DFT results

## amorphous InGaZnO4 generated with a cooling rate of 270 K/ps, O atom (of a hydroxyl; neighbours Ga at 1.91 Å (which has 4 O), In at 2.24 Å (5 O), Zn at 2.33 Å (5 O); H at 0.973 Å; 0.97 Å from the defect) at interstitial H (charge -1; as a hydroxyl; nearest metals Ga at 2.5 Å, Zn at 2.6 Å, Ga at 2.6 Å, In at 2.8 Å and Ga at 3.0 Å)
r2SCAN ΔSCF results
remark: a learned potential made the glass; metals trap two of the electrons, and in HSE06 such forms are almost never as stable as charge +1; includes a lasting rearrangement of the glass; without the cell's charged background, about 0.2 eV higher per unit of positive charge
core-electron binding energy shift ΔCEBE of O 1s from the O mean in the defect-free film: 1.96 eV

## monoclinic Ga2O3, Sb on the Ga site, charge 0, on the Ga site with 6 O at 1.94 to 2.07 Å, atom: O with 3 Ga at 1.85 to 1.96 Å, 3.3 Å from the defect
r2SCAN ΔSCF results
remark: such values missed their lab check
O 1s binding energy shift with respect to the corresponding site in the pristine bulk: 0.17 eV
O 1s core-level binding energy shift relative to the average over O sites in the perfect crystal: 0.30 eV
initial-state O 1s binding-energy shift with respect to the corresponding site in the pristine crystal: 0.25 eV
final-state relaxation contribution to the O 1s BE shift from the perfect-lattice value at the same site: -0.08 eV

## amorphous 3:1:1 indium-gallium-zinc oxide, O atom (neighbours In at 2.08 Å (which has 6 O), In at 2.17 Å (5 O), In at 2.18 Å (4 O); 2.82 Å from the defect) at an O vacancy (charge 0; the missing O was bonded to 3 In; nearest metals In at 1.9 Å, In at 1.9 Å, In at 2.0 Å, Ga at 3.5 Å and In at 3.8 Å)
LAK ΔSCF on r2SCAN geometries results
remark: not checked against measurements; a learned potential made the glass
core-electron binding energy shift ΔCEBE of O 1s from the O mean in the defect-free film: -0.58 eV

## amorphous 2:1:1 indium-gallium-zinc oxide, O atom (neighbours Ga at 1.91 Å (which has 4 O), Ga at 1.94 Å (4 O), Zn at 2.16 Å (4 O), In at 2.31 Å (5 O)), undefected host, quenched structure no. 1
LAK ΔSCF on r2SCAN geometries results
remark: not checked against measurements; a learned potential made the glass
core-electron binding energy shift ΔCEBE of O 1s from the O mean in the defect-free film: 0.49 eV

## bilayer of a-SiO2 on top of a-InGaZnO4, O atom (bonded to 1 Sn at 1.92 Å and 2 In at 2.15 to 2.18 Å; bonded to the added Sn; 1.1 Å into the amorphous InGaZnO4 from the interface) at Sn on Ga's site with added H (charge +2; 3.1 Å into the amorphous InGaZnO4 from the interface) in a stack
HSE06 ΔSCF results
remark: atoms' shifts narrowly missed their lab check; one small model of the interface
O 1s binding energy shift relative to the average inside the defect-free amorphous InGaZnO4: 0.81 eV

## baddeleyite-type HfO2, In on the Hf site, charge -1, atom: O with 3 Hf at 2.11 to 2.19 Å and 1 In at 2.39 Å, 2.4 Å from the defect
r2SCAN ΔSCF results
remark: such values missed their lab check
O 1s binding energy shift with respect to the corresponding site in the pristine bulk: -0.54 eV
O 1s core-level binding energy shift relative to the average over O sites in the perfect crystal: -0.30 eV
initial-state O 1s binding-energy shift with respect to the corresponding site in the pristine crystal: -0.49 eV
final-state relaxation contribution to the O 1s BE shift from the perfect-lattice value at the same site: -0.05 eV

## Ti3AlC–monoclinic HfO2–Ti3AlC junction with all three layers (001)-oriented, O atom (bonded to 3 Hf at 2.05 to 2.19 Å and 1 La at 2.55 Å; bonded to the added La; 4.2 Å into the monoclinic HfO2(001) from the electrode's outer plane) at La on Hf's site (2.8 Å into the monoclinic HfO2(001) from the electrode's outer plane) in a stack
PBEsol ΔSCF on r2SCAN geometries results
remark: atoms' shifts narrowly missed their lab check; one small model of the interface; the stack's own moments are left out; the shift's zero is unsure by a few tenths of an eV
O 1s core-level binding-energy shift ΔE_B from the mean peak position 3 to 5.5 Å from the metal in monoclinic HfO2(001) with the defect absent: -0.08 eV
initial-state contribution to the O 1s core-level shift relative to the average line 3 to 5.5 Å from the metal in defect-free monoclinic HfO2(001): -0.10 eV
total minus initial-state O 1s binding-energy shift, both referenced to the average 3–5.5 Å from the metal in monoclinic HfO2(001) without the defect: 0.02 eV

## amorphous In-Zn-O with In:Zn = 1:1, O atom (of a hydroxyl; neighbours In at 2.09 Å (which has 5 O), Zn at 2.21 Å (5 O), In at 2.24 Å (6 O); H at 1.005 Å; 1.0 Å from the defect) at interstitial H (charge +1; as a hydroxyl; nearest metals In at 2.5 Å, In at 2.7 Å, In at 2.7 Å, Zn at 2.8 Å and Zn at 2.9 Å)
HSE06 ΔSCF on r2SCAN geometries results
remark: a learned potential made the glass; includes a lasting rearrangement of the glass; without the cell's charged background, about 0.2 eV higher per unit of positive charge
core-electron binding energy shift ΔCEBE of O 1s from the O mean in the defect-free film: 1.49 eV